Computed values

We ran HSE06 at r2SCAN's lattice on a pair made of scandium substituting for hafnium and the hydrogen interstitial in polar orthorhombic hafnium oxide (space group #29) (charge 0, C1 symmetry) and found that its H-O bond distance at the defect site is 0.967 Å and its H...O separation between the hydrogen of the defect and the closest acceptor it points towards is 2.048 Å.